Simulation summary

compound	space group	method	result
Mo₂C	P3̄1m	r2SCAN	⟨q_Bader⟩(Mo) 0.79 e; ⟨q_Bader⟩(C) -1.59 e
InPt₈Fe₂	C2/m	r2SCAN	⟨q_Bader⟩(Fe) 0.98 e; ⟨q_Bader⟩(Pt) -0.38 e; ⟨q_Bader⟩(In) 1.08 e
C9H6BrNO	P21/c	r²SCAN+rVV10	⟨q_Bader⟩(C) 0.10 e; ⟨q_Bader⟩(H) 0.10 e; ⟨q_Bader⟩(O) -0.80 e; ⟨q_Bader⟩(N) -0.60 e; ⟨q_Bader⟩(Br) -0.07 e
K3AcPu2O9	C2	r²SCAN+U	⟨q_Bader⟩(K) 0.86 e; ⟨q_Bader⟩(Ac) 2.29 e; ⟨q_Bader⟩(Pu) 2.68 e; ⟨q_Bader⟩(O) -1.14 e
Cu₂HfY	P4/mmm	r2SCAN	⟨q_Bader⟩(Y) 1.50 e; ⟨q_Bader⟩(Hf) 1.40 e; ⟨q_Bader⟩(Cu) -1.45 e
RhCoAcO₆	P312	r²SCAN+U	⟨q_Bader⟩(Co) 1.59 e; ⟨q_Bader⟩(Rh) 1.93 e; ⟨q_Bader⟩(Ac) 2.42 e; ⟨q_Bader⟩(O) -0.99 e
AuZrSc₂N	P4/mmm	r2SCAN	⟨q_Bader⟩(Sc) 1.59 e; ⟨q_Bader⟩(Zr) 1.61 e; ⟨q_Bader⟩(Au) -2.76 e; ⟨q_Bader⟩(N) -2.03 e
InPS₄	C2/m	r²SCAN+rVV10	⟨q_Bader⟩(In) 1.44 e; ⟨q_Bader⟩(P) 1.51 e; ⟨q_Bader⟩(S) -0.74 e
C₁₂H₁₄Cl₂O₅S	P1̄	r²SCAN+rVV10	⟨q_Bader⟩(C) 0.20 e; ⟨q_Bader⟩(H) 0.21 e; ⟨q_Bader⟩(O) -1.24 e; ⟨q_Bader⟩(S) 1.25 e; ⟨q_Bader⟩(Cl) -0.25 e
Bi₂La₄SbP	P2/m	r²SCAN+rVV10	⟨q_Bader⟩(La) 1.60 e; ⟨q_Bader⟩(Bi) -1.51 e; ⟨q_Bader⟩(Sb) -1.60 e; ⟨q_Bader⟩(P) -1.78 e
FeNi5Cu2	I4/mmm	r2SCAN	⟨q_Bader⟩(Fe) 0.53 e; ⟨q_Bader⟩(Ni) -0.11 e; ⟨q_Bader⟩(Cu) 0.01 e
La₃Te₄O₁₀Cl₅	P1̄	r2SCAN	⟨q_Bader⟩(La) 2.22 e; ⟨q_Bader⟩(Te) 2.40 e; ⟨q_Bader⟩(Cl) -0.75 e; ⟨q_Bader⟩(O) -1.25 e